With DFT (r2SCAN), we obtain for DyPdGa (Pnma) a per-atom electron population of the occupied Ga(4p) states of 2.3 and a normalized first moment of the occupied Ga 4p projected density of states about E_F of -2.49 eV.

Calculations on Y6C3Se2 (C2/m) with DFT (r2SCAN) yield a per-atom electron population of the occupied Y(4d) states of 1.9, a per-atom electron population of the occupied C(2p) states of 3.4, a normalized first moment of the occupied C 2p projected density of states about E_F of -1.96 eV, a per-atom electron population of the occupied Se(4p) states of 4.7 and a normalized first moment of the occupied Se 4p projected density of states about E_F of -4.32 eV.

With DFT (r2SCAN), we obtain for NiRh4Ir2Pt2 (C2/m) a per-atom electron population of the occupied Pt(5d) states of 8.8 and a normalized first moment of the occupied Pt 5d projected density of states about E_F of -4.08 eV.

Calculations on TiTa2Ru5B2 (P4/mbm) with DFT (r2SCAN) yield a per-atom electron population of the occupied B(2p) states of 2.5 and a normalized first moment of the occupied B 2p projected density of states about E_F of -4.66 eV.

Calculations on Cu2FeSnSe4 (I-42m) with DFT (r2SCAN) yield a per-atom electron population of the occupied Sn(5p) states of 2.0, a per-atom electron population of the occupied Se(4p) states of 4.7 and a mean energy of the filled selenium 4p states measured from the valence band edge of -3.78 eV.

With DFT (r2SCAN), we obtain for Sr3Ta5O15 (P4/mbm) a per-atom electron population of the occupied Ta(5d) states of 2.4, a normalized first moment of the occupied Ta 5d projected density of states about E_F of -7.22 eV, a per-atom electron population of the occupied O(2p) states of 5.0 and a normalized first moment of the occupied O 2p projected density of states about E_F of -5.98 eV.

Calculations on PdRh2Te6 (P-31m) with r²SCAN+rVV10 yield a per-atom electron population of the occupied Pd(4d) states of 9.2, a normalized first moment of the occupied Pd 4d projected density of states about E_F of -3.65 eV, a per-atom electron population of the occupied Rh(4d) states of 8.3, a normalized first moment of the occupied Rh 4d projected density of states about E_F of -2.67 eV, a per-atom electron population of the occupied Te(5s) states of 1.8 and a normalized first moment of the occupied Te 5s projected density of states about E_F of -11.53 eV.

With r²SCAN+U, we obtain for CoAu2InO6 (C2/c) a per-atom electron population of the occupied Co(3d) states of 7.1, a mean energy of the filled cobalt 3d states measured from the valence band edge of -2.44 eV, a per-atom electron population of the occupied Au(5d) states of 8.8, a mean energy of the filled gold 5d states measured from the valence band edge of -4.04 eV, a per-atom electron population of the occupied In(5s) states of 0.6 and a mean energy of the filled indium 5s states measured from the valence band edge of -5.24 eV.

Calculations on C10H11NO3S (P-1) with r²SCAN+rVV10 yield a per-atom electron population of the occupied N(2p) states of 3.6, a mean energy of the filled nitrogen 2p states measured from the valence band edge of -5.24 eV, a per-atom electron population of the occupied S(3p) states of 1.5 and a mean energy of the filled sulfur 3p states measured from the valence band edge of -7.46 eV.

With DFT (r2SCAN), we obtain for La3Y4 (I4/mmm) a per-atom electron population of the occupied La(5d) states of 2.4, a normalized first moment of the occupied La 5d projected density of states about E_F of -0.95 eV, a per-atom electron population of the occupied La(4f) states of 0.1, a normalized first moment of the occupied La 4f projected density of states about E_F of -0.60 eV, a per-atom electron population of the occupied Y(4d) states of 1.9 and a normalized first moment of the occupied Y 4d projected density of states about E_F of -0.88 eV.

With r²SCAN+rVV10, we obtain for TlMnScTe3 (Cmcm) a per-atom electron population of the occupied Tl(6s) states of 1.9, a mean energy of the filled thallium 6s states measured from the valence band edge of -4.89 eV, a per-atom electron population of the occupied Tl(6p) states of 1.1, a per-atom electron population of the occupied Mn(3d) states of 5.5, a mean energy of the filled manganese 3d states measured from the valence band edge of -3.02 eV and a per-atom electron population of the occupied Sc(3d) states of 1.7.

Calculations on ordered Ga1.5Al0.5O3 (R-3) with DFT (r2SCAN) yield a per-atom electron population of the occupied Ga(4s) states of 0.5, a mean energy of the filled gallium 4s states measured from the valence band edge of -5.57 eV, a per-atom electron population of the occupied Ga(4p) states of 0.7, a mean energy of the filled gallium 4p states measured from the valence band edge of -3.49 eV, a per-atom electron population of the occupied Al(3p) states of 0.6 and a mean energy of the filled aluminum 3p states measured from the valence band edge of -3.40 eV.

Calculations on C2H6O6P2Pu (P21/c) with r²SCAN+rVV10 yield a per-atom electron population of the occupied C(2p) states of 3.6, a mean energy of the filled carbon 2p states measured from the valence band edge of -4.41 eV, a per-atom electron population of the occupied P(3p) states of 1.1, a mean energy of the filled phosphorus 3p states measured from the valence band edge of -5.47 eV, a per-atom electron population of the occupied O(2p) states of 4.9 and a mean energy of the filled oxygen 2p states measured from the valence band edge of -3.27 eV.

Calculations on BaEuAl4O8 (P-31m) with DFT (r2SCAN) yield a per-atom electron population of the occupied Ba(5p) states of 5.9, a mean energy of the filled barium 5p states measured from the valence band edge of -15.40 eV, a per-atom electron population of the occupied Eu(5d) states of 0.7, a mean energy of the filled europium 5d states measured from the valence band edge of -7.11 eV, a per-atom electron population of the occupied Eu(4f) states of 7.0 and a mean energy of the filled europium 4f states measured from the valence band edge of -0.07 eV.

With r²SCAN+rVV10, we obtain for La5S7 (C2/m) a per-atom electron population of the occupied La(5d) states of 1.8, a per-atom electron population of the occupied La(4f) states of 0.2, a normalized first moment of the occupied La 4f projected density of states about E_F of -3.32 eV, a per-atom electron population of the occupied S(3p) states of 4.6 and a normalized first moment of the occupied S 3p projected density of states about E_F of -3.86 eV.

With r²SCAN+rVV10, we obtain for BaGa2UCl8 (Pmmm) a per-atom electron population of the occupied U(5f) states of 2.8, a mean energy of the filled uranium 5f states measured from the valence band edge of -0.96 eV, a per-atom electron population of the occupied Cl(3p) states of 5.4 and a mean energy of the filled chlorine 3p states measured from the valence band edge of -2.94 eV.